Calculated properties

Task: estimate the r2SCAN result for tantalum tungsten carbide (Ta$_2$WC$_3$) [Pnma].
Answer: mean atomic volume 10.9 Å^3/atom

Q: What does r2SCAN give for a (001) slab of Fe$_2$Zn intermetallic [C2/m]?
A: The vacuum work function is 4.79 eV.